DFT results

Formula; Symmetry; Case; Functional; Remark; Result
Al3Ti; I4/mmm; B_i center, B2H6/H2 atmosphere at 1 bar per gas, in the absence of compound formation; RPBE on rescaled r2SCAN geometries; "not checked against measurements; beyond the dilute limit, so only a formal value"; "log10 of the boron solubility (atoms per host atom) at 400 °C -1.7; log10 of the boron solubility (atoms per host atom) at 800 °C 1.0"
W; Im-3m; B_i center, B2H6/H2 atmosphere at 1 bar per gas, in the absence of compound formation; DFT (r2SCAN); this method missed its lab check on heats of solution; "log10 of the boron solubility (atoms per host atom) at 100 °C -24.0; log10 of the boron solubility (atoms per host atom) at 400 °C -10.9; log10 of the boron solubility (atoms per host atom) at 800 °C -4.7"